Computed values

crystal	case	theory	net spin on all the C atoms [electrons]	net spin on all the Mg atoms [electrons]	net spin on all the Si atoms [electrons]	net spin on all the V atoms [electrons]
4H-SiC	complex formed by Mg at the Si position and vanadium at the Si position, 4H phase, net charge +1, total spin 1, silicon h site and silicon k site, approximate point group Cs	PBEsol on HSE06 geometries	1.76	0.08	0.15	0.00